DFT results

PET-OMAD-S (machine-learned potential) gives cubic SnCuLa in F-43m, cubic a speed of sound (longitudinal, polycrystalline) of 3.781 km/s, a transverse acoustic velocity vT in polycrystalline form of 1.827 km/s and a θD from elastic constants of 210.4 K.
PBEsol gives V2CSn MAX phase a density of states within about 0.2 eV of the Fermi energy of 0.738 states/eV per atom.
N12 predicts that cubic RhIr3 in Pm-3m, cubic (remark: doubtful) has an average band velocity magnitude at EF of 5.415 10⁵ m/s.
PBEsol gives Sc2TiZn in P4/mmm a calculated band gap Eg of 0.00 eV.
PBEsol predicts that tetragonal AlIn2Sc in I-4m2, tetragonal has a bulk modulus B0 of 74 GPa.
r2SCAN+D3(BJ) gives Hf2TiSe3Te3 in P3m1 (+4.5% uniaxial strain along [11-20]) a density of states within about 0.2 eV of the Fermi energy of 0.193 states/eV per atom, a strain energy of 14.09 meV per atom and a uniaxial tensile stress (negative in compression) of 3.754 GPa.
GAM predicts that orthorhombic Zr3Li in Cmcm, orthorhombic has a ΔEf of 0.29 eV/atom.
r2SCAN gives tetragonal CdAg2SiSe4 in I-42m, tetragonal a mh* (harmonic average over directions) of 0.751 mₑ.
PBEsol gives tetragonal Pd3ScMg2 in P4/mmm, tetragonal (remark: without LO-TO splitting) a maximum zone-center phonon frequency (no LO-TO splitting) of 304 cm⁻¹.
MACE-MPA-0 (machine-learned potential) predicts that orthorhombic Al4RhRu3 in Pmmm, orthorhombic (remark: without LO-TO splitting) has a maximum zone-center phonon frequency (no LO-TO splitting) of 328 cm⁻¹.
PBEsol gives Hf2NbCN2 in Imm2 a volume per atom of 11.4 A^3/atom.
DSH gives orthorhombic AgNa2Sb in Cmcm, orthorhombic a calculated band gap Eg of 1.16 eV.